compound, case, method, remark, ΔG_rxn at 25 °C [kJ mol⁻¹]
solution-phase reaction CH₃C(O)OOH + SiH(OH)(PH₂)(SiH₃) → CH₃COOH + Si(OH)₂(PH₂)(SiH₃) (solvent: water), "pure water as a continuum only, non-dissociated solutes at 1 mol/L", r2SCAN-D4/SMD//B3LYP-D4, checked against only a few measurements, -427.0